triclinic CoFe4Mo5O30Sr10 in P1 by r2SCAN+U -> mean electron effective mass 3.10 electron masses
monoclinic F7GeIn in P2_1 by r²SCAN -> mean electron effective mass 0.45 electron masses
monoclinic Cl11CsHg5 in C2/m by r2SCAN+rVV10 -> mean electron effective mass 0.51 electron masses
Tl3TbBi2Se6 in C2/m by r2SCAN+rVV10 -> mean electron effective mass 0.25 electron masses
TlSrTiBr6 in Cc by r2SCAN+U+rVV10 -> mean electron effective mass 11.00 electron masses
Fr2TlEuF6 in Fm-3m by r²SCAN -> mean electron effective mass 15.00 electron masses
trigonal As2Cd2Mg in P-3m1 by r²SCAN -> mean electron effective mass 0.17 electron masses
orthorhombic BePRb in Pnma by r2SCAN+rVV10 -> mean electron effective mass 1.30 electron masses
rhombohedral AsCsPb in R3m by r2SCAN+rVV10 -> mean electron effective mass 0.40 electron masses
C26H16N8O2 in P-1 by r2SCAN+rVV10 -> mean electron effective mass 2.70 electron masses
tetragonal CuMg30NbO32 in P4/mmm by r²SCAN -> mean electron effective mass 10.00 electron masses
triclinic manganese sulfate in P-1 by r2SCAN+U -> mean electron effective mass 1.30 electron masses
rhombohedral B2K2O6Zr in R-3m by r²SCAN -> mean electron effective mass 1.20 electron masses
monoclinic C9H10N2O4S in P2_1 by r2SCAN+rVV10 -> mean electron effective mass 2.80 electron masses
orthorhombic GdNaO4Ti in Pbcm by r²SCAN -> mean electron effective mass 0.94 electron masses
trigonal Bi4SiTe7 in P-3m1 by r2SCAN+rVV10 -> mean electron effective mass 0.35 electron masses
monoclinic As2O4Sr in C2/m by r2SCAN+rVV10 -> mean electron effective mass 1.10 electron masses
marcasite-type ruthenium diantimonide by r²SCAN -> mean electron effective mass 0.74 electron masses
triclinic BiF15Zr3 in P-1 by r²SCAN -> mean electron effective mass 11.00 electron masses
orthorhombic FeO6Y3 in Cmc2_1 by r2SCAN+U -> mean electron effective mass 12.00 electron masses
alpha-PbO2-type titanium dioxide by r²SCAN -> mean electron effective mass 3.20 electron masses [measured: TiO2 (anatase, I41/amd): electron mass 1 m_e (smallest effective mass, slightly oxygen-deficient)]
monoclinic Cl4ORbU in C2/m by r2SCAN+rVV10 -> mean electron effective mass 24.00 electron masses
NiMn5(PO4)6 in R3 by r2SCAN+U -> mean electron effective mass 1.20 electron masses
SrGa2Se2S2 in Cccm by r2SCAN+rVV10 -> mean electron effective mass 0.44 electron masses
TmHBrCl in P63mc by r2SCAN+rVV10 -> mean electron effective mass 1.20 electron masses
rhombohedral KLuTe2 in R-3m by r2SCAN+rVV10 -> mean electron effective mass 0.46 electron masses
C10H6Ag2N10O6 in C2/c by r2SCAN+rVV10 -> mean electron effective mass 8.10 electron masses
orthorhombic BaCuPuTe3 in Cmcm by r2SCAN+rVV10 -> mean electron effective mass 5.60 electron masses
orthorhombic Cl4Cu2Mn in Cmmm by r2SCAN+U -> mean electron effective mass 0.36 electron masses
trigonal Cl6CsVY in P312 by r2SCAN+U+rVV10 -> mean electron effective mass 4.80 electron masses
Tl5MnCl8 in Cmmm by r2SCAN+U+rVV10 -> mean electron effective mass 31.00 electron masses
cubic CuF6Fr2Tl in Fm-3m by r²SCAN -> mean electron effective mass 7.90 electron masses